Calculated properties

| formula | symmetry | functional | remark | energy of formation [eV/atom] |
|---|---|---|---|---|
| B6 Mo1 Sc2 | P6/mmm, #191 | hybrid DFT (HSE06) | doubtful: it includes the strain energy of another functional's geometry | -0.85 |